DFT results

Compound, Space group, Case, Functional, Remark, Result
Ag1 Au3, No. 65, "neutral Ag interstitial, 32-atom cell", DFT-PBEsol, -, D(E) averaged from about 0.4 eV below to about 0.4 eV above EF 0.265 states/eV per atom
Ca2 Ir3 Pt1 Si4, No. 21, "Ga substituting for Si (site 2 of 3), 1 in 12", r2SCAN+SOC, -, D(E) averaged from about 0.4 eV below to about 0.4 eV above EF 0.429 states/eV per atom
As1 Co1 V1, No. 62, -, DFT-r2SCAN, doubtful, D(E) averaged from about 0.4 eV below to about 0.4 eV above EF 0.587 states/eV per atom; spin polarisation in the vicinity of the Fermi level 32.46 %; maximum site-projected spin moment 1.426 μ_B
PdNiZn5, P4/mmm, "Pt substituting for Ni, 1 in 4", DFT-PBEsol, -, D(E) averaged from about 0.4 eV below to about 0.4 eV above EF 0.332 states/eV per atom